First-principles data

According to ωB97X-D3(BJ), gaseous MoO2ClI (name: chloroiododioxomolybdenum) has an angle subtended at Mo by two O atoms of 107 °.
At the ωB97X-D3(BJ) level, gaseous MoO2Cl(NH2)⁺ (doublet, cation of: amidochlorodioxomolybdenum) shows an angle subtended at Mo by two O atoms of 107 °.